First-principles data

Task: estimate the DFT-HSE06 result for the Sb_La defect in hexagonal lanthanum(III) oxide (P-3m1) (charge +1, spin 1/2, about C3v symmetry, nucleus: O with 1 Sb at 1.99 Å and 3 La at 2.53 to 2.66 Å, 1.99 Å from the atom with the most spin, mean of 3 alike) (remark: this charge is never the stable one).
Answer: isotropic part of the ¹⁷O hyperfine tensor -58.4 MHz, anisotropic ¹⁷O hyperfine coupling constant b (A∥ = a + 2b) -26.5 MHz, oxygen-17 quadrupole coupling constant (QCC) -5.79 MHz, quadrupolar asymmetry parameter ηQ 0.08, Voronoi spin population of the atom 0.161 electrons and site-projected net spin of s character (PAW sphere) 0.008 electrons

Task: estimate the DFT-HSE06 result for the Ni_Ge defect in rutile germanium oxide (P42/mnm) (charge -2, spin 1, about D2h symmetry, nucleus: O with 2 Ge at 1.80 Å and 1 Ni at 2.00 Å, 2.0 Å from the atom with the most spin, mean of 2 alike).
Answer: isotropic part of the ¹⁷O hyperfine tensor -34.4 MHz, anisotropic ¹⁷O hyperfine coupling constant b (A∥ = a + 2b) -3.43 MHz, oxygen-17 quadrupole coupling constant (QCC) 7.35 MHz, quadrupolar asymmetry parameter ηQ 0.64, Voronoi spin population of the atom 0.031 electrons and site-projected net spin of s character (PAW sphere) 0.007 electrons